Calculated properties

## monoclinic TiMoTaC3 in C2, #5
DFT (r2SCAN) results
reflectance at 589 nm: 42.12 %
real part of the complex refractive index at 589 nm: 2.549
Im(ñ) at 589 nm: 2.240
real part of the complex refractive index at 193 nm: 2.156
Im(ñ) at 193 nm: 2.365

## orthorhombic PdPt2AgO6 in Cmmm, #65
DFT (r2SCAN) results
reflectance at 589 nm: 34.78 %
real part of the complex refractive index at 589 nm: 3.351
Im(ñ) at 589 nm: 1.273
real part of the complex refractive index at 193 nm: 1.539
Im(ñ) at 193 nm: 1.600

## V2Cu5Ni in P-4m2
DFT (PBEsol) results
reflectance at 589 nm: 52.35 %
real part of the complex refractive index at 589 nm: 3.753
Im(ñ) at 589 nm: 2.985
real part of the complex refractive index at 193 nm: 1.970
Im(ñ) at 193 nm: 1.419

## tetragonal YPtPO in P4/nmm, #129
DFT (r2SCAN) results
reflectance at 589 nm: 14.96 %
real part of the complex refractive index at 589 nm: 2.255
Im(ñ) at 589 nm: 0.111
real part of the complex refractive index at 193 nm: 2.167
Im(ñ) at 193 nm: 1.099

## monoclinic Ti2Hf2O7 in C2/m, #12, lattice parameters set to Lu2Hf2O7 values
DFT (PBEsol) results
reflectance at 589 nm: 12.18 %
real part of the complex refractive index at 589 nm: 2.071
Im(ñ) at 589 nm: 0.044
real part of the complex refractive index at 193 nm: 2.267
Im(ñ) at 193 nm: 1.257

## tetragonal Ni3AlGe2 in P4/mmm, #123, at a pressure of 2.5 GPa
DFT (r2SCAN) results
reflectance at 589 nm: 47.80 %
real part of the complex refractive index at 589 nm: 2.097
Im(ñ) at 589 nm: 2.545
real part of the complex refractive index at 193 nm: 1.677
Im(ñ) at 193 nm: 2.735

## CsCl-type TiRu, uniaxially strained by -1.5% along [111], zero transverse strain
SCAN+rVV10 results
reflectance at 589 nm: 58.81 %
real part of the complex refractive index at 589 nm: 5.879
Im(ñ) at 589 nm: 3.127
real part of the complex refractive index at 193 nm: 0.933
Im(ñ) at 193 nm: 2.998

## tetragonal NaLi2MoO4 in P-42_1m, #113
DFT (r2SCAN) results
reflectance at 589 nm: 21.01 %
real part of the complex refractive index at 589 nm: 2.626
real part of the complex refractive index at 193 nm: 1.658
Im(ñ) at 193 nm: 1.294